Calculated properties

ZnMoO4 (space group P2/c) / r2SCAN meta-GGA / formation energy from the elements: -1.98 eV/atom [lab value: ZnMoO4 (P-1): formation enthalpy = -1.9687 eV/atom]